Calculations on cubic LiTaCoIn (#216) with r²SCAN+rVV10 yield a formation energy of -0.1 eV per atom. With HSE06, we obtain for hexagonal Si5C2N4 (#185) a calculated least direct gap of 4.75 eV, a density of 3.12 g/cm³ and an energy above competing phases of 27 meV/atom. With PBEsol, we obtain for tetragonal HfNbN (#123) a shear modulus of 86 GPa and a Young's modulus of 229 GPa. Calculations on orthorhombic Bi2BeO4 (#70) with r²SCANh yield a volume of 13 Å³ per atom. Calculations on hexagonal Na2CaNb4O8 (#189) with HSE06 yield a calculated least direct gap of 2.30 eV, a density of 5.59 g/cm³ and an energy above competing phases of 37 meV/atom. Calculations on trigonal GaIrSe3 (#164) with r²SCAN+rVV10 yield a bulk modulus of 49 GPa. Calculations on the (103) surface of La2BiO2 (I4/mmm) with r2SCAN yield a work function of 2.8 eV. With r2SCAN, we obtain for monoclinic V2CoNi4 (#12) (remark: the magnetic order is undecided) a magnetic moment of 0.2 μB per atom. Calculations on monoclinic Zr8Re (#12) with r2SCAN yield a formation energy of 0.0 eV per atom. With phonons at Γ and the response to a field (r²SCAN), we obtain for monoclinic Ga3PTe3 (#9) (temperature: 900, bands: hse06, carriers: holes, doping: 19) a static permittivity, as AMSET was given it of 13.4 and a polar phonon's effective energy of 21 meV. Calculations on monoclinic CsGeSbS4 (#4) with HSE06 yield a calculated least direct gap of 2.83 eV. Calculations on trigonal ZnBeTe2 (#156) (temperature: 300) with Boltzmann equation in the hybrid HSE06 yield a mean lattice thermal conductivity in HSE06 at 300 K of 13.3 W/(m K), a lattice thermal conductivity in its worst direction at 300 K by the Boltzmann equation in HSE06 of 8.74 W/(m K), a ratio of the best direction's lattice thermal conductivity to the worst's at 300 K by the Boltzmann equation in HSE06 of 1.79, a mean width of the phonons, as a share of their frequency, at 300 K by the Boltzmann equation in HSE06 of 0.84 % and a share of the lattice thermal conductivity that is tunnelling between modes at 300 K by the Boltzmann equation in HSE06 of 1.94 %. Calculations on ErCl3 (C2/m) with r²SCAN+rVV10 yield a bulk modulus of 12 GPa. With r²SCAN, of the electrons alone, at long wavelengths, we obtain for Mg4BeSi10O25 (P2/c) a birefringence of 0.027 and a refractive index of 1.569. Calculations on monoclinic SrGe5(P2Se6)3 (#7) with r²SCAN+rVV10 yield a formation energy of -0.3 eV per atom. Calculations on cubic CaLu3CO3 (#214) with r2SCAN yield a contrast of the reflectance between polarisations at 555 nm of 0 points. With HSE06, we obtain for Ca2MgSiF2 (P63/mmc) a calculated least direct gap of 1.27 eV. With HSE06, we obtain for SnTa2O6 (Cm) a calculated least direct gap of 3.64 eV and a calculated band gap with spin-orbit coupling of 3.48 eV. With r²SCAN+rVV10, we obtain for rhombohedral Na3SbSeS3 (#161) a formation energy of -0.9 eV per atom. With r²SCAN+rVV10, we obtain for rhombohedral CaGd2ThAs4 (#166) a bulk modulus of 71 GPa. With r²SCAN+U, we obtain for Ni3O4 (Cmmm) a shear modulus of 89 GPa and a Young's modulus of 226 GPa. Calculations on CrRu (Pmma) with r2SCAN yield a formation energy of 0.1 eV per atom. With r²SCAN+rVV10, we obtain for orthorhombic NOF (#62) a volume of 13 Å³ per atom. Calculations on tetragonal CuHg2GaTe4 (0 0 1) (#121) with r²SCAN+rVV10 yield a surface energy of 0.3 J/m². Calculations on trigonal BiS (#164) with vdW-DF-cx yield a magnetic moment of 0.0 μB per atom. Calculations on tetragonal NH4ZnF3 (#115) with r²SCAN+rVV10 yield a shear modulus of 40 GPa and a Young's modulus of 103 GPa. With HSE06, we obtain for CuPd3O4 (Cmmm) (temperature: 300) a share of the heat-carrying phonons' scattering that is by four-phonon collisions at 300 K by the Boltzmann equation in HSE06 of 7.0 %, a free path beyond which half of the heat is carried at 300 K by the Boltzmann equation in HSE06 of 202.9 nm and a rise in the lattice thermal conductivity in HSE06 at 300 K with one isotope of each element of 10.7 %. Calculations on cubic CuAl5O8 (#216) with r2SCAN yield a calculated band gap of 1.4 eV. With r2SCAN, we obtain for MgHfS3 (R-3) a density of 4.77 g/cm³, an energy above competing phases of 33 meV/atom and a cohesive energy of 5.11 eV/atom. Calculations on trigonal KGa5SnP6 (#156) (temperature: 300) with HSE06 yield a lattice thermal conductivity in its best direction at 300 K by the Boltzmann equation in HSE06 of 19.01 W/(m K), a mean lattice thermal conductivity with one isotope of each element at 300 K by the Boltzmann equation in HSE06 of 14.42 W/(m K), a share of the heat-carrying phonons' scattering that is by four-phonon collisions at 300 K by the Boltzmann equation in HSE06 of 13.7 %, a free path beyond which half of the heat is carried at 300 K by the Boltzmann equation in HSE06 of 65.2 nm, a lattice thermal conductivity along a at 300 K by the Boltzmann equation in HSE06 of 19.01 W/(m K) and a lattice thermal conductivity along b at 300 K by the Boltzmann equation in HSE06 of 19.01 W/(m K). Calculations on SrCaTa2Nb2O12 (P2/c) with r²SCANh yield a magnetic moment of 0.0 μB per atom. With r²SCAN+rVV10, we obtain for rhombohedral LuCuZn2Te4 (11-20) (#160) a surface energy of 0.5 J/m².